Simulation summary

According to PBE0-D4//rev-vdW-DF2, solid Ni(thd)2(tmeda) (molecular crystal, space group P21/c, 4 formula units per primitive cell) (remark: the same calculation in rev-vdW-DF2 missed its lab check on differences between like compounds) has an electronic energy change on sublimation (no vibrational terms) of 113.7 kJ mol⁻¹, a latent heat of sublimation at 298 K, estimated by subtracting 2RT from the static energy of 108.8 kJ mol⁻¹ and a D4 vdW part of the vibrationless sublimation energy of 139.2 kJ mol⁻¹.

At the r2SCAN-D4//rev-vdW-DF2 level, solid C16H48SeSi8 (SMILES C[Si](C)(C)[Si]1([Si](C)(C)C)[Se][Si]([Si](C)(C)C)([Si](C)(C)C)[Si](C)(C)[Si]1(C)C) (molecular crystal, space group P2/c, 2 formula units per primitive cell) (remark: the same calculation in rev-vdW-DF2 missed its lab check on differences between like compounds) shows an electronic energy change on sublimation (no vibrational terms) of 122.0 kJ mol⁻¹, a latent heat of sublimation at 298 K, estimated by subtracting 2RT from the static energy of 117.1 kJ mol⁻¹ and a D4 vdW part of the vibrationless sublimation energy of 93.1 kJ mol⁻¹.

According to r2SCAN+rVV10//rev-vdW-DF2, solid Dy(bipy)(hfac)3 (molecular crystal, space group P21/c, 8 formula units per primitive cell, an ordered model of a disordered crystal) (remark: the same calculation in rev-vdW-DF2 missed its lab check on differences between like compounds) has an electronic energy change on sublimation (no vibrational terms) of 196.7 kJ mol⁻¹ and a latent heat of sublimation at 298 K, estimated by subtracting 2RT from the static energy of 191.7 kJ mol⁻¹.

At the r2SCAN+rVV10//rev-vdW-DF2 level, solid Al(C8H11N2)2(Me) (C8H11N2 has SMILES CC(C)N=Cc1ccc[n-]1) (molecular crystal, space group P21/c, 8 formula units per primitive cell) (remark: the same calculation in rev-vdW-DF2 missed its lab check on differences between like compounds) shows an electronic energy change on sublimation (no vibrational terms) of 141.0 kJ mol⁻¹ and a latent heat of sublimation at 298 K, estimated by subtracting 2RT from the static energy of 136.0 kJ mol⁻¹.